DFT results

According to HLE16, the Ce<sub>Sc</sub> defect in 2H-ScCuO<sub>2</sub> (site fraction 1/8) has a net spin magnetization integrated over the cell of 1.003 μB and a largest atomic spin magnetic moment of 1.101 μB.

At the DFT-PBEsol level, Ni<sub>3</sub>Sb<sub>2</sub>As<sub>2</sub> in P2<sub>1</sub>/c shows a heat of formation of -0.25 eV per atom.

At the DFT-r2SCAN level, dysprosium aluminate in Pnma shows a largest atomic spin magnetic moment of 4.850 μB. Experimentally, it has an ordered moment of 8.2 μB (for Dy, 1.5 K).

At the vdW-DF-cx level, Ti<sub>6</sub>TlSnC<sub>2</sub> in Fm-3m shows a V/N of 15.1 A^3/atom.